Simulation summary

## Mg4In15Ga (P4/mmm)
DFT-r2SCAN results
computed band gap: 0.00 eV

## CmBrCl2 (Pm)
DFT-HSE06 results
computed band gap: 5.05 eV

## C6H4N6O8Pb3 (C2/c)
DFT-HSE06 results
computed band gap: 4.68 eV

## NaCd2ScCl8 (P2/m)
DFT-HSE06 results
computed band gap: 4.76 eV